DFT results

We ran r2SCAN+rVV10 on the barium europium iodide Ba3EuI8 (I4/mmm) and found that its other spins edge below the valence band top is 2.01 eV and its other spins edge above the conduction band bottom is 0.15 eV.
We ran r2SCAN+U+rVV10 on CrP5O15 (P21/m) and found that its other spins edge below the valence band top is 0.00 eV and its other spins edge above the conduction band bottom is 0.00 eV.
When the thallium cadmium molybdenum fluoride TlCdMoF7 (Cmcm) is calculated with r2SCAN+U, the other spins edge below the valence band top is 1.58 eV and the other spins edge above the conduction band bottom is 0.61 eV.
We ran r2SCAN+rVV10 on LiPdH2F8 (P-1) and found that its other spins edge below the valence band top is 0.20 eV and its other spins edge above the conduction band bottom is 2.23 eV.
When K5UBr8 (I-4) is calculated with r2SCAN+U, the other spins edge below the valence band top is 1.68 eV and the other spins edge above the conduction band bottom is 0.77 eV.
When C7H5CuN3O2 (Pnma) is calculated with r2SCAN+rVV10, the other spins edge below the valence band top is 0.27 eV and the other spins edge above the conduction band bottom is 1.62 eV.
When the potassium magnesium plutonium bromide KMgPuBr6 (P-31c) is calculated with r2SCAN+U, the other spins edge below the valence band top is 1.09 eV and the other spins edge above the conduction band bottom is 1.72 eV.
When the indium aluminum chromium fluoride InAlCrF6 (C2) is calculated with r2SCAN+U, the other spins edge below the valence band top is 1.66 eV and the other spins edge above the conduction band bottom is 0.40 eV.
When the rubidium cobalt plutonium oxide Rb2CoPu3O12 (P-1) is calculated with r2SCAN+U, the other spins edge below the valence band top is 0.22 eV and the other spins edge above the conduction band bottom is 0.20 eV.
We ran r2SCAN+U on the barium manganese iron fluoride Ba7MnFe6F34 (C2/m) and found that its other spins edge below the valence band top is 2.05 eV and its other spins edge above the conduction band bottom is 0.10 eV.
When CrSeCl (P3m1) is calculated with r2SCAN+rVV10, the other spins edge below the valence band top is 0.09 eV and the other spins edge above the conduction band bottom is 0.56 eV.
We ran r2SCAN+U on Mn3Fe2Cr(PO4)6 (P1) and found that its other spins edge below the valence band top is 0.09 eV and its other spins edge above the conduction band bottom is 1.51 eV.